- Ca4GaSi3 in Pmm2: DFT (r2SCAN) ratio of absorption cross-section to particle volume for a small sphere suspended in water at wavelengths of 400 to 700 nm 13 μm²/μm³, ratio of absorption cross-section to particle volume for a small sphere suspended in water at wavelengths of 700 to 1350 nm 5.6 μm²/μm³
- K4Ru2OCl10 in I4/mmm: r2SCAN+SOC spin splitting of the valence band 0.00 meV, valence-band spin-splitting coefficient α 0.00 eV Å, conduction-band spin splitting Δ_c 0.00 meV, conduction-band spin-splitting constant α 0.00 eV Å
- Rh-Cu-In compound Rh₅CuIn₆ in P2/m, No. 10: DFT (r2SCAN) real relative permittivity (n² − k²) at 633 nm -1.7, imaginary part of the dielectric function at 633 nm 13
- C₂₆H₂₆Cu₂N₈O₈ in P-1, No. 2: r2SCAN+rVV10 shifted to the HSE06 gap static index of refraction (electronic only) 1.67, high-frequency dielectric constant 2.78, real refractive index (589 nm) 1.69, long-wavelength refractive-index anisotropy 0.191, birefringence Δn at 589 nm 0.209, V-number 35
- Cu-Ag-In compound Cu₃AgIn in C2/m, No. 12: DFT (r2SCAN) Im ε_inter at ħω = 0.5 eV 121, Im ε_inter at ħω = 0.75 eV 79, Im ε_inter at ħω = 1 eV 45, Im ε_inter at ħω = 1.25 eV 36, Im ε_inter at ħω = 1.5 eV 23, Im ε_inter at ħω = 2 eV 12
- potassium yttrium oxide KYO₂ in R-3m, No. 166: r2SCAN shifted to the HSE06 gap static index of refraction (electronic only) 1.80, high-frequency dielectric constant 3.23, real refractive index (589 nm) 1.82, long-wavelength refractive-index anisotropy 0.066, birefringence Δn at 589 nm 0.071, V-number 43
- sodium cerium fluoride Na₃CeF₇ in Cm, No. 8: DFT (r2SCAN) V_zz at the Ce nucleus 5.69 ×10²¹ V/m², quadrupole asymmetry parameter for cerium 0.80
- strontium magnesium tantalum oxide Sr₂MgTaO₆ in Fm-3m, No. 225: DFT (r2SCAN) highest-frequency O NQR line 0.622 MHz
- lithium palladium chloride LiPdCl₄ in P2₁/c, No. 14: r2SCAN+rVV10 hole density-of-states effective mass 12 m0, VB effective density of states at 300 K 1.1e+21 cm^-3, energy separation to the next valence band of the same spin 0.00 eV
- C₁₂H₈ClNO₂S₂ in P-1, No. 2: hybrid DFT (HSE06) calculated smallest direct gap 2.48 eV, calculated energy gap including spin-orbit interaction 2.44 eV
- rubidium lead magnesium chloride Rb₃PbMg₂Cl₉ in P-3m1, No. 164: r2SCAN shifted to the HSE06 gap+SOC real part of the refractive index at 589 nm with the electric field perpendicular to c 1.78, real part of the refractive index for E ∥ c at 589 nm 1.80
- Pd3AuBi2Sb6 in R-3: DFT (r2SCAN) mean net atomic charge of Pd from Bader analysis -0.53 e, mean net atomic charge of Au from Bader analysis -0.67 e, mean net atomic charge of Bi from Bader analysis 0.33 e, mean net atomic charge of Sb from Bader analysis 0.27 e